Crystal  Symmetry  System  expt.  Method  Electron affinity χ [eV]
(11-20)-oriented SrCaF4 surface  R-3m, rhombohedral  7.9 Å thick layer  -  HSE06@PBE  0.8
(0001)-oriented Si3As3N surface  P6_3/m, hexagonal  3.8 Å thick layer  -  DFT (PBEsol)  3.7
(11-20)-oriented GaAl2P2As surface  P3m1, trigonal  5.9 Å thick layer  -  HSE06@PBE  4.9
tantalum pentoxide (Ta2O5)  Cmmm, orthorhombic  (0 1 0) surface, 6.5 Å thick layer  Ta2O5 (phase not stated): electron affinity = 3.2 eV  DFT (PBEsol)  3.7
(11-20)-oriented InGaSb2 surface  P3m1, trigonal  9.1 Å thick layer  -  PBEsol+D3  3.7
(11-20)-oriented BeGeAs2 surface  P3m1, trigonal  7.6 Å thick layer  -  DFT (PBE)  4.5
PbSn2SSe2  P-3m1  (10-10) surface, 3.6 Å film  -  hybrid DFT (HSE06)  4.1
cesium chloride (CsCl)  -  slab model of the (110) surface, approximately 14 Å thick, with I on the outermost Cl sites  -  DFT (PBEsol)  1.7
(11-20)-oriented GaAl4P4As surface  R3m, rhombohedral  3.9 Å thick layer  -  DFT (r2SCAN)  3.6
galena (lead sulfide)  Fm-3m, cubic  (0 0 1) surface, 18.0 Å thick layer  PbS (Fm-3m): electron affinity = 4.6 eV (300 K)  DFT (r2SCAN)  3.1
(10-11)-oriented GaAlO3 surface  R-3, rhombohedral  8.1 Å thick layer  -  DFT (PBE)  4.6
molybdomenite (lead selenite)  -  ultrathin sheet, 1L nanosheet  -  PBE+rVV10L  2.4